Computed values

When AgAuSe₂ [P2₁/c, monoclinic] is calculated with DFT (r2SCAN), the minimum Au–Se interatomic distance is 2.51 Å and the minimum Ag–Se interatomic distance is 2.55 Å.
We ran DFT (r2SCAN) on MgRhTeO₆ [P3̄1c, trigonal] and found that its minimum Te–O interatomic distance is 1.94 Å, its minimum Rh–O interatomic distance is 1.99 Å and its minimum Mg–O interatomic distance is 2.14 Å.
We ran DFT (r2SCAN) on Sc3Pd2Cu [P-3m1] and found that its minimum Sc–Cu interatomic distance is 2.81 Å and its minimum Sc–Pd interatomic distance is 2.82 Å.
When Y₆Mg₂₃Bi [Fm3̄m, cubic] is calculated with DFT (r2SCAN), the nearest-neighbour Mg–Mg distance is 2.93 Å and the minimum Y–Bi interatomic distance is 3.08 Å.
We ran DFT (r2SCAN) on Ni₅CuZn₆ [Cmmm, orthorhombic] and found that its minimum Ni–Zn interatomic distance is 2.46 Å and its minimum Cu–Zn interatomic distance is 2.49 Å.
We ran r²SCAN+rVV10 on Sr₃GeSe₄ [Pmn2₁, orthorhombic] and found that its minimum Ge–Se interatomic distance is 2.55 Å and its minimum Sr–Se interatomic distance is 3.09 Å.
We ran r²SCAN+rVV10 on Sr₆AsN₂I₃ [C2/m, monoclinic] and found that its minimum Sr–N interatomic distance is 2.68 Å, its minimum Sr–As interatomic distance is 3.00 Å and its minimum Sr–I interatomic distance is 3.31 Å.
When Na₃CoO₂ [P4₂/mnm, tetragonal] is calculated with DFT (r2SCAN), the minimum Co–O interatomic distance is 1.75 Å and the minimum Na–O interatomic distance is 2.29 Å.